Computed values

intermetallic AgIr7 in P4/mmm, no. 123; GFN1-xTB (tight binding) (remark: without LO-TO splitting); highest optical phonon frequency at Γ: 162 cm⁻¹
nickel aluminum silicide Ni6AlSi in P4/mmm, no. 123; MS-PBEl; E_form: -0.47 eV/atom
HgCd2STe2 in C2; LDA (remark: doubtful: the gap is so narrow that the bands may be crossed or inverted); theoretical Eg^dir: 0.596 eV
intermetallic ScPtCu in Cmcm, no. 63; r2SCAN+rVV10; electronic density of states near the Fermi level (within about 0.2 eV): 0.583 states/eV per atom